{"formula": "PdZn3", "sg": "I4/mmm", "xc": "r2SCAN", "colour CIELAB (L*)": 81, "colour CIELAB (a*)": -1, "colour CIELAB (b*)": 3, "colour CIELAB (C*)": 3}